Calculated properties

1. the reaction CH3CCH* → CH3CC* + H* on Co(0001): harmonic transition-state theory on rev-vdW-DF2 (remark: this method missed its lab check on barriers) 200 °C forward rate constant, log10(k/s⁻¹) 5.2, 300 °C forward rate constant, log10(k/s⁻¹) 6.7, 400 °C forward rate constant, log10(k/s⁻¹) 7.8, log10 k_b (s⁻¹ per site, unit coverages) at 300 °C 7.7, log10 of the reactive sticking coefficient at 300 °C 0.0